First-principles data

Calculations on an O atom (of a hydroxyl; neighbours Zn at 1.99 Å (which has 4 O), Zn at 2.00 Å (4 O), In at 2.32 Å (4 O); H at 0.972 Å; 0.97 Å from the defect) at interstitial H (charge -1; as a hydroxyl; nearest metals Zn at 2.3 Å, Zn at 2.5 Å, Zn at 2.6 Å, In at 2.7 Å and Ga at 3.3 Å) in amorphous InGaZnO4 with r2SCAN (remark: such values missed their lab check; a learned potential made the glass; it may ionize in a larger cell; metals trap two of the electrons, and in HSE06 such forms are almost never as stable as charge +1) yield a ¹⁷O quadrupole coupling constant (C_Q) of -6.28 MHz and an asymmetry ηQ of the quadrupole coupling tensor of 0.54.

Calculations on the reaction O-H* + RuO4 → O* and (RuO4·H)* on amorphous MoO3 with 4.1 × 10¹⁴ OH/cm² (model of Mo native oxide) (cell footprint 1.46 nm², gas pressure set to 10 Pa) with transition-state theory on HSE06-D3(BJ)//r2SCAN+rVV10 (remark: r2SCAN+rVV10 missed its lab check on sticking probabilities; a lower path may exist; one patch of a glass that a learned potential made; the product can fall back, so it assumes a further step that takes 1 s; with estimated vibrations) yield a log10 of the site-normalized net reaction rate in s⁻¹ at 150 °C, with competing channels neglected of -19.2, a log10 of the site-normalized net reaction rate in s⁻¹ at 250 °C, with competing channels neglected of -17.7, a log10 of the site-normalized net reaction rate in s⁻¹ at 350 °C, with competing channels neglected of -16.7 and a log10 of the site-normalized net reaction rate in s⁻¹ at 450 °C, with competing channels neglected of -16.0.

With HSE06-D3(BJ)//r2SCAN+rVV10, we obtain for the reaction Si-H* + SiH4 → Si-SiH3* + H2 on Si0.5Ge0.5(100)-(2×1):H (1 H per dimer atom) (1.22 nm² surface unit cell) (remark: not checked against measurements; one random arrangement of the alloy; other bonds change too) an E(adsorbed products) − E(separated reactants) of -0.33 eV, a reaction energy between isolated reactants and isolated products of -0.28 eV and an energy required to desorb the gaseous product of 0.05 eV.

With vdW-DF2, we obtain for CO on W(110) with one threefold-hollow O per two surface W atoms in a (2×1) arrangement (molecular adsorbate, areal density 0.88 nm⁻²) a d_min(C_ads-W_surf) of 2.09 Å.

Calculations on Mo(CO)6 adsorbed on a full inhibitor layer of 1,2,4-triazole (bound by triazole + OH* → C2H2N3* + H2O; 2.7 per nm²) on amorphous Al2O3 with 7.2 OH/nm² (cell footprint 1.11 nm², gas pressure set to 10 Pa) with transition-state theory on ωB97M-V//r2SCAN+rVV10 (remark: not checked against measurements; one patch of a glass that a learned potential made; the slab has a lower form; with estimated vibrations) yield a log₁₀ of the equilibrium fractional surface coverage of the undissociated molecule at 250 °C, reactions excluded of -4.9.

With HISS, we obtain for a Si dangling bond (backed by three Si, a model of the Pb1 centre) near the interface of SiO2/Si(001) (0.6 Å into the Si from interface 2, total charge 0, reaction: Si-H + NH3 → Si-NH2 + H2) (remark: one path at one site in one model; an end point may not be fully relaxed; more than one step, with one saddle converged; the path dips below its start; not checked against measurements) a forward activation energy of 0.97 eV.

With r2SCAN on HSE06 geometries, we obtain for an oxygen divacancy (V_O–V_O) in monoclinic zirconia (space group P21/c) (net charge +1, electron spin 1/2, host O sites with 4 bonds to Zr averaging 2.21 Å and 3 averaging 2.09 Å, symmetry close to C1) a N↑ − N↓ summed over all O atoms of 0.31 electrons and a N↑ − N↓ summed over all Zr atoms of 0.69 electrons.

With rev-vdW-DF2//r2SCAN+rVV10, we obtain for the etch step *CuBr + *Br → CuBr2(g) (the Cu is an adatom, and takes Br from the terrace) on Cu(100) + 3.9 Br nm⁻² (terrace) (surface unit cell of 1.01 nm²) (remark: not checked against measurements) a reaction barrier of 0.02 eV and an Ea,rev (from the adsorbed products) of 0.14 eV.